Calculated properties

non-crystalline InGaZnO4, O atom (bonded to 2 In, 1 Ga and 1 Zn; 2.82 Å from the defect) at interstitial H (charge -1; as a hydroxyl; nearest metals Zn at 2.2 Å, Zn at 2.3 Å, Ga at 2.4 Å, In at 2.7 Å and In at 3.0 Å); r2SCAN meta-GGA (remark: such values missed their lab check; a learned potential made the glass; it may ionize in a larger cell; metals trap two of the electrons, and in HSE06 such forms are almost never as stable as charge +1; includes a lasting rearrangement of the glass); nuclear quadrupole coupling constant C_Q of ¹⁷O 3.65 MHz; quadrupole asymmetry parameter η 0.37